Computed values

Within DFT (PBEsol), HfTa2Ge2 (P4/mbm) (+1% uniaxial strain along [110]) is found to have a computed band gap of 0.00 eV.